Simulation summary

## (0001) face of beta-Si3N4 bearing 6.0 NH2 and 6.0 NH species per square nanometre, Cl atom (bonded to Si; one of 2 alike) of intact adsorbed SiCl2, θ = 0.67 nm⁻²
HSE06 ΔSCF on r2SCAN+rVV10 geometries results
remark: its lab check passed, but had no case like this; at best metastable, as a reacted form is lower
core-level Cl 2p3/2 binding energy (from the vacuum level of the adsorbate-free surface, calibrated to one measured line): 202.61 eV

## gas-phase dissociation MoCp(CO)(NO)⁻ → MoCp(NO)⁻ + CO
ωB97M-V//ωB97X-D3(BJ) results
remark: not checked against measurements; far from the other functionals; the double hybrid and the other functionals disagree
dissociation energy at 0 K: 2.11 eV

## the gas-phase dissociation HfCl3(NHtBu)⁻ → HfCl2(NHtBu) + Cl⁻
ωB97M-V//ωB97X-D3(BJ) results
remark: not checked against measurements
dissociation energy at 0 K: 2.37 eV

## gas-phase dissociation WO2(OH)(OtBu) → WO(OH)(OtBu) + O
B2GP-PLYP-D3(BJ)//ωB97X-D3(BJ) results
remark: not checked against measurements
bond dissociation energy at 0 K: 7.12 eV

## the reaction Zn(N(CH3)2)* → Zn* + N(CH3)2* on Mo(110)
optB88-vdW//rev-vdW-DF2 results
remark: the same calculation in rev-vdW-DF2 missed its lab check; the saddle has no imaginary mode on a rigid slab; the barrier may be too low, as DFT didn't follow the whole path
activation barrier from the adsorbed reactant: 0.03 eV

## HfOsSi in P-62m, r2SCAN structure
LAK results
mean Fermi velocity: 5.76 ×10⁵ m/s

## antipolar orthorhombic Pbca Hf0.5Zr0.5O2 with a tellurium cation fraction of 6.25%, fully relaxed, single Hf15Zr15Te2O64 SQS
r2SCAN+rVV10 results
remark: not checked against measurements
energy relative to the polar Pca21 phase: -4.8 meV per formula unit

## dissociative ionization of gaseous HfCl3I into HfCl2I + Cl⁺ + 2 e⁻ by electron impact
ωB97M-V//ωB97X-D3(BJ) results
remark: not checked against measurements
thermochemical threshold energy at 0 K: 18.20 eV

## 4H-silicon carbide in P63mc, S_C, 4H, hex. C site, net charge +2, 1E+20 defects/cc, excl. free-carrier scattering, orientation avg.
HSE06 (partly with r2SCAN force constants) + T-matrix and Boltzmann transport results
remark: the same calculation in r2SCAN missed its lab check on dopants that give free carriers; the defect's scattering is probably a little low
lattice thermal conductivity at 300 K (with only the defect's force-constant change): 357 W/(m K)

## Mo substituting for Ru at the Σ3 (112)[1-10] symmetric tilt grain boundary in CsCl-type RuAl, one solute atom per 0.87 nm²
PBEsol results
remark: not checked against measurements
Rice-Wang change in the work of separation per solute atom (negative if embrittling) (solute at its most stable site on either fracture surface): -0.90 eV

## the aqueous conversion of [WO2(O2)(OH)]⁻ (roughly trigonal bipyramidal, singlet, ligand bound by 2 O) to [WO2(O2)(OH)(H2O)]⁻ (octahedral, singlet, ligand bound by 2 O), balanced by liquid water; ligand, in any protonation state: peroxide
LC-ωPBE-D3(BJ)/SMD//B3LYP-D4 with no outer waters results
remark: not checked against measurements
standard Gibbs energy change at 25 °C: 24.1 kJ/mol

## cyclo[C(CCH2)CHCHCHCH] adsorbed on Ru/Si-terminated CsCl-type RuSi(110)
rev-vdW-DF2 results
remark: this method missed its lab check on binding energies
harmonic free energy of adsorption at 10 Pa (200 °C): -1.03 eV
harmonic free energy of adsorption at 10 Pa (300 °C): -0.71 eV
harmonic free energy of adsorption at 10 Pa (400 °C): -0.38 eV

## substitution of Si by Sb at the coincidence interface formed by the Si-terminated (111) surface of CoSi2 and the N-terminated (0001) surface of WC-type TaN, one impurity atom per 0.86 nm², near-coincidence match of 7:12 surface cells, in-plane rotation 10.9°, misfit accommodated by straining TaN -2.2% and -2.2%
PBEsol results
remark: not checked against measurements; an idealized interface, with no sites tried inside the TaN; a lower structure may exist; the clean interface may be only metastable
segregation energy from a substitutional site in bulk CoSi2 (negative if bound) (most stable site): -0.74 eV

## gas-phase reaction Pb(OtBu)2 → Pb(OtBu) + OtBu
a collision-limit estimate on ωB97M(2)//PBE0-D3(BJ) results
remark: not checked against measurements
log10 of an upper bound on the high-pressure rate constant in s⁻¹ (200 °C): -11.7
log10 of an upper bound on the high-pressure rate constant in s⁻¹ (300 °C): -6.1
log10 of an upper bound on the high-pressure rate constant in s⁻¹ (400 °C): -2.2

## e + BCl2Br → Br + BCl2+ + 2e (dissociative ionization, gas phase)
ωB97M-V//ωB97X-D3(BJ) results
remark: not checked against measurements
thermochemical threshold energy at 0 K: 11.49 eV

## amorphous SiO2 with 4.1 OH per nm², N atom (in C2H7NSi; bonded to 2 C and Si) of the adsorbed product of the step O-H* + O-SiH(NMe2)2* → (O)2SiH(NMe2)* + HNMe2 (earlier: SiH(NMe2)3 binds at O-H and loses NMe2 as HNMe2), coverage 0.69 per nm²
PBEsol ΔSCF on r2SCAN+rVV10 geometries results
remark: not checked against measurements; one small patch, and a learned potential made the glass; the surface is metastable, as it has a lower form; the product may have lower forms
core-level N 1s binding-energy shift (relative to N bonded to 2 C and Si in gaseous SiH(NMe2)3): 0.58 eV

## Si(100)-(2×1) with one H on each dimer atom and adsorbed HF, associative (non-dissociative) adsorption at 0.85 nm⁻²
RPBE-D3//r2SCAN+rVV10 results
remark: not checked against measurements
adsorption energy (negative if bound): -0.15 eV

## OH-terminated amorphous Al2O3 (7.2 OH nm⁻²), MoCl5 adsorbed on a full inhibitor layer of pyrrole (bound by pyrrole + OH* → C4H4N* + H2O; 2.7 per nm²), less one molecule per cell,, 1.11 nm² surface unit cell
optB88-vdW//r2SCAN+rVV10 results
remark: not checked against measurements; one patch of a glass that a learned potential made; the slab has a lower form
molecular adsorption energy (negative if bound): -1.77 eV

## Pca2_1 HfO2 (111) slab in vacuum (3 cation layers), polar axis: c, cell area: 45 Å², adsorbed H2O: 4 per face, H⁺ moved from positive to negative face: 1
r2SCAN+rVV10 results
remark: not checked against measurements
mean bond length of O bound to 3 cations (at the polarization's negative face): 2.11 Å
mean Bader charge of O bound to 3 cations (at the polarization's negative face): -1.32 e
mean bond length of O bound to 4 cations (at the polarization's negative face): 2.17 Å
mean Bader charge of O bound to 4 cations (at the polarization's negative face): -1.33 e
mean bond length of OH bound to 1 cation (at the polarization's negative face): 2.16 Å
mean Bader charge of OH bound to 1 cation (at the polarization's negative face): -0.69 e

## glassy Ga2O3, Ga atom (with a share of the trapped electrons; neighbours O at 1.89, 1.89 and 1.92 Å; nearest metal Ga at 2.44 Å; 2.37 Å from the defect) at interstitial H (charge -1; as a hydroxyl; nearest metals Ga at 2.4 Å, Ga at 2.5 Å, Ga at 2.5 Å, Ga at 2.6 Å and Ga at 2.7 Å)
r2SCAN results
remark: a learned potential made the glass; metals trap two of the electrons, and in HSE06 such forms are almost never as stable as charge +1; includes a lasting rearrangement of the glass
gain of s electrons in the atom's sphere (relative to the same atom without the defect): 0.11

## silicon at the Σ7 (321)[-111] symmetric tilt grain boundary in fcc rhodium, solute concentration at the boundary of 1 atom/0.81 nm²
r2SCAN results
remark: only its sign was checked against measurements; the host has moments that may be an artifact
Rice-Wang change in the work of separation per solute atom (negative if embrittling) (solute at its most stable site on either fracture surface): -0.25 eV
change in the work of separation per area (solute at its most stable site on either fracture surface): -0.05 J/m²

## benzaldehyde adsorbed on amorphous Si2N2O with 1.7 NH2, 3.4 OH and 3.4 NH per nm², coverage 0.85 per nm², intact
r2SCAN+rVV10 results
remark: one small patch, and a learned potential made the glass; the surface is metastable, as it has a lower form
deformation energy of the surface: 0.07 eV
deformation energy of the adsorbate: 0.02 eV
interaction energy of the deformed adsorbate and surface: -0.99 eV
nonlocal dispersion term of the adsorption energy: -0.39 eV

## reaction HfH2F(g) + e⁻ → HfHF(g) + H⁻(g)
CCSD(T)//ωB97X-D3(BJ) results
remark: not checked against measurements; a structure keeps a stray imaginary mode
thermochemical threshold energy at 0 K: 2.40 eV

## rhombohedral indium gallium zinc oxide (ZnInGaO4) in R3m, H_O, ordered structure, O site coordinated by 1 Ga and 3 Zn, +1 charge state, electron-phonon scattering neglected, defect concentration 1×10²⁰ cm⁻³, T = 300 K, RTA
PBEsol (partly with r2SCAN force constants) + T-matrix and Boltzmann transport results
remark: the same calculation in r2SCAN missed its lab check on dopants that give free carriers; the defect's scattering is probably a little low; the real, disordered material conducts heat much less well
phonon frequency (below which 50% of the heat is carried): 1.3 THz
phonon mean free path (below which 50% of the heat is carried): 240 nm